DFT results

Ga2LiNaTe4 (space group P-42c)
functional: DFT (PBEsol)
formation energy: -0.52 eV atom⁻¹